Task: estimate the PET-MAD result for Al4ZrC4 (P-3m1, trigonal) (temperature: 1600).
Answer: difference between the largest and the smallest expansion along the cell's axes, from 300 K to 1600 K, in dynamics under a universal potential 1.2 10⁻⁶/K

Q: What does PET-MAD give for Al5Co2 (P63/mmc, hexagonal) (temperature: 1600)?
A: The difference between the largest and the smallest expansion along the cell's axes, from 300 K to 1600 K, in dynamics under a universal potential is 1.7 10⁻⁶/K.

Q: What does PET-MAD give for NbZrSi (Pnma, orthorhombic) (temperature: 1600)?
A: The difference between the largest and the smallest expansion along the cell's axes, from 300 K to 1600 K, in dynamics under a universal potential is 5.6 10⁻⁶/K.

Task: estimate the PET-MAD result for Ti2In2N (R-3m) (temperature: 1600).
Answer: difference between the largest and the smallest expansion along the cell's axes, from 300 K to 1600 K, in dynamics under a universal potential 0.9 10⁻⁶/K

Task: estimate the PET-MAD result for ZrSc2N3 (Immm, orthorhombic) (temperature: 1600).
Answer: difference between the largest and the smallest expansion along the cell's axes, from 300 K to 1600 K, in dynamics under a universal potential 0.6 10⁻⁶/K

Task: estimate the PET-MAD result for SrLaNi8B2 (P6/mmm) (temperature: 1600).
Answer: difference between the largest and the smallest expansion along the cell's axes, from 300 K to 1600 K, in dynamics under a universal potential 4.2 10⁻⁶/K

Task: estimate the PET-MAD result for Hf5CN4 (R-3m, rhombohedral) (temperature: 1600).
Answer: difference between the largest and the smallest expansion along the cell's axes, from 300 K to 1600 K, in dynamics under a universal potential 0.4 10⁻⁶/K